## aqueous half-reaction [Mn(NH3)3(H2O)3]³⁺ + e⁻ ⇌ [Mn(NH3)3(H2O)3]²⁺
r2SCAN-D4/SMD//B3LYP-D4 with 12 explicit outer waters results
remark: the method's mean absolute error on like measurements is 0.30 V
standard reduction potential on the SHE scale: 0.69 V

## the aqueous half-reaction [MoCl(OH)4(H2O)]⁻ + H⁺ + e⁻ ⇌ [MoCl(OH)3(H2O)2]⁻
r2SCAN-D4/SMD//B3LYP-D4 with no outer waters results
remark: the same calculation in ωB97M-V/SMD missed its lab check; the method's mean absolute error on like measurements is 0.26 V; a structure keeps a stray imaginary mode
standard reduction potential on the SHE scale: -0.82 V

## aqueous half-reaction [FeF(H2O)5]²⁺ + e⁻ ⇌ [FeF(H2O)5]⁺
PBE0-D3(BJ)/SMD//B3LYP-D4 with no outer waters and a literature proton hydration energy results
remark: the same calculation in ωB97M-V/SMD missed its lab check; the method's mean absolute error on like measurements is 0.38 V
standard reduction potential on the SHE scale: 1.09 V

## aqueous half-reaction [Cu(NO2)(H2O)5]⁺ + e⁻ ⇌ [Cu(NO2)(H2O)3] + 2 H2O, ligand, in any protonation state: nitrite
r2SCAN-D4/SMD//B3LYP-D4 with 12 explicit outer waters results
remark: the method's mean absolute error on like measurements is 0.30 V
standard reduction potential on the SHE scale: 0.11 V